Task: estimate the DFT (LDA) result for A-type La2O3.
Answer: calculated bandgap 3.7 eV
As measured, La2O3 (P-3m1) has a band gap of 5.7 eV.

Task: estimate the PBEsol+DMFT result for Hf2TaNbMn4 (P4/mmm) (1 + 1 superlattice).
Answer: largest local d moment surviving at long times in the paramagnet 0.352 μB, max. d-shell μ_inst 1.900 μB and mass enhancement m*/m 1.370

Task: estimate the DFT-PBEsol result for Ge2 W1 (#139).
Answer: atomic volume 15 A^3/atom

Task: estimate the PET-OMat-S (machine-learned potential) result for Zr3SiB (Cmcm).
Answer: θD^el 428.2 K

Q: What does vdW-DF3-opt2 give for a sheet of SiP (two layers, parallel, P over P)?
A: The calculated minimum direct band gap is 1.966 eV.

Q: What does DFT-HSE06 give for Ba8 Ge1 P2 Pb1 (#123) (m/n superlattice, m = 1, n = 1)?
A: The density of states within about 0.4 eV of the Fermi energy is 0.461 states/eV per atom, the polycrystalline shear modulus in the Voigt-Reuss-Hill approximation is 12.11 GPa, the Hill Young's modulus EH is 31.39 GPa, the elastic constant C11 is 41.74 GPa, the elastic constant C12 is 24.21 GPa and the elastic constant C13 is 10.65 GPa.

Task: estimate the PET-MAD-S 1.6 (machine-learned potential) result for ordered Zr0.5Ti0.5Te (#187) (m/n superlattice, m = 2, n = 2).
Answer: atomic volume 23 A^3/atom

Task: estimate the HSEsol result for Ca1 Ga1 Pd2 Sr1 (#5) (m/n superlattice, m = 1, n = 1).
Answer: density of states within about 0.4 eV of the Fermi energy 0.394 states/eV per atom

Q: What does DFT-HSE06 give for C1 Zr4 (#221)?
A: The calculated bandgap is 0.0 eV.

Task: estimate the DFT-PBEsol result for Ag2 Hf1 Pd2 Rh2 Zr1 (#47) (m/n superlattice, m = 1, n = 1).
Answer: formation energy per atom -0.6 eV/atom

Task: estimate the SCAN+rVV10 result for wolframite-type MgMoO4 (remark: doubtful).
Answer: hole effective mass (harmonic mean over directions) 2.932 mₑ

Task: estimate the optB86b-vdW result for Cu1 P1 Sr1 (#187).
Answer: atomic volume 21 A^3/atom